First-principles data

Formula; Symmetry; Case; Theory; Energy relative to the unstrained cell [meV/atom]; Mean in-plane stress, positive in tension [GPa]
trigonal HfTiSn2C4; P3m1, trigonal; under biaxial strain of -1% in the (11-20) plane; DFT (r2SCAN); 2.627; -2.736
tetragonal MgCdZn2O4; I-4m2, tetragonal; under biaxial strain of +2% in the (001) plane; MACE-MPA-0 (machine-learned potential); 4.538; 3.168